First-principles data

Task: estimate the revPBE result for the (010) surface of WP2 in Cmc21 (16.7 Å film).
Answer: N(E) within ~0.2 eV of EF 0.302 states/eV per atom

Q: What does r2SCAN meta-GGA give for a (111)-oriented surface of cubic Mg3Sc in Pm-3m, cubic (film 10.3 angstroms in thickness)?
A: The N(E) within ~0.2 eV of EF is 0.880 states/eV per atom.

Q: What does r²SCAN+rVV10 give for a (110)-oriented surface of tetragonal Cr2In in I4/mmm, tetragonal (film 6.4 angstroms in thickness)?
A: The N(E) within ~0.2 eV of EF is 0.919 states/eV per atom.

Q: What does DFT (PBE) give for tetragonal La3Ni2B2N3 in I4/mmm, tetragonal?
A: The N(E) within ~0.2 eV of EF is 0.373 states/eV per atom.

Q: What does DFT (PBE) give for a (10-10)-oriented surface of trigonal TiMoN2 in P-3m1, trigonal (film 12.2 angstroms in thickness)?
A: The N(E) within ~0.2 eV of EF is 0.428 states/eV per atom.

Q: What does DFT (PBE) give for a (100) film of LaNi2Si2 (thickness: approx. 8 Å, indexing: ordered cell, substitution: Ca for outermost La) (remark: doubtful)?
A: The N(E) within ~0.2 eV of EF is 0.569 states/eV per atom.

Task: estimate the DFT (PBEsol) result for the (110) surface of RuRhAl2 in P4/mmm (8.4 Å film).
Answer: N(E) within ~0.2 eV of EF 0.638 states/eV per atom

Task: estimate the DFT (PBEsol) result for the (11-20) surface of Ti4CN3 in R-3m (7.5 Å film).
Answer: N(E) within ~0.2 eV of EF 0.389 states/eV per atom

Task: estimate the rev-vdW-DF2 result for monoclinic ZrTiTe4 in P2/m, monoclinic (remark: doubtful: the k-mesh, or the interpolation on it, may be too coarse).
Answer: N(E) within ~0.2 eV of EF 0.353 states/eV per atom

Task: estimate the DFT-LDA result for a (11-20)-oriented surface of layered LiMoO2 in R-3m, rhombohedral (film 8.3 angstroms in thickness).
Answer: N(E) within ~0.2 eV of EF 0.334 states/eV per atom

Task: estimate the r2SCAN meta-GGA result for a (100)-oriented surface of tetragonal YPtGa3 in I-4m2, tetragonal (film 6.1 angstroms in thickness).
Answer: N(E) within ~0.2 eV of EF 0.452 states/eV per atom

Task: estimate the r2SCAN meta-GGA result for a (100)-oriented surface of orthorhombic TiIrSi2 in Pmn2_1, orthorhombic (film 7.8 angstroms in thickness).
Answer: N(E) within ~0.2 eV of EF 0.514 states/eV per atom